## TiCu2Ge (P4/mmm)
DFT-HSE06 results
formation energy: -0.27 eV per atom

## FeNi5 (Cmmm)
DFT-PBEsol results
formation energy: -0.06 eV per atom

## MnFeS3 (P21/m)
DFT-HSE06 results
remark: doubtful: it includes the strain energy of another functional's geometry
formation energy: -0.32 eV per atom

## Cu2C3S3 (P-1)
DFT (LDA) results
remark: doubtful: it includes the strain energy of another functional's geometry
formation energy: 0.01 eV per atom

## Ga2AlB5N8 (R3m)
DFT (LDA) results
formation energy: -1.24 eV per atom

## V2Ru (P-3m1)
MACE-MPA-0 (machine-learned potential) results
formation energy: -0.29 eV per atom

## Ta4InC3 (P63/mmc)
PET-OMat-S (machine-learned potential) results
formation energy: -0.56 eV per atom

## Hf2ZrIr9 (P4/mmm)
MS-PBEl results
remark: doubtful: it includes the strain energy of another functional's geometry
formation energy: -0.78 eV per atom

## Cd2SPo (I-42d)
WC results
formation energy: -0.35 eV per atom

## Li2YLuS4 (I-4m2)
DFT-HSE06 results
formation energy: -2.02 eV per atom

## Ti6Fe4AlIn (I4/mmm)
SevenNet-0 (machine-learned potential) results
formation energy: -0.41 eV per atom

## SrYAuS3 (P21/m)
DFT-HSE06 results
formation energy: -1.71 eV per atom

## CoSb2-type IrN2
DFT-HSE06 results
formation energy: 0.34 eV per atom

## Cu4Zn4Al (I4/mmm)
DFT (LDA) results
remark: doubtful: it includes the strain energy of another functional's geometry
formation energy: -0.07 eV per atom

## SrYZn2Ga2 (P-3m1)
DFT-HSE06 results
remark: doubtful: it includes the strain energy of another functional's geometry
formation energy: -0.54 eV per atom

## Co3Zn (R-3m)
PET-OMat-S (machine-learned potential) results
formation energy: 0.03 eV per atom

## Ca2HFBrCl (I212121)
r2SCAN+D3(BJ) results
formation energy: -2.61 eV per atom

## TiV2Mo (F-43m)
DFT-HSE06 results
formation energy: 0.05 eV per atom

## AgAu3Hg4Se4 (P-1)
PET-MAD-S 1.6 (machine-learned potential) results
formation energy: -0.15 eV per atom

## K2LaBiSe4 (P2/m)
WC results
formation energy: -1.29 eV per atom

## CuAg5Sn2Sb2 (Pm)
optB88-vdW results
remark: doubtful: it includes the strain energy of another functional's geometry
formation energy: 0.18 eV per atom

## TiNi2Al (Fm-3m)
SevenNet-l3i5 (machine-learned potential) results
formation energy: -0.65 eV per atom

## Ba2CaNbO6 (C2/m)
DFT-PBEsol results
formation energy: -2.85 eV per atom

## V8AlGe2 (C2/m)
DFT-r2SCAN results
formation energy: -0.27 eV per atom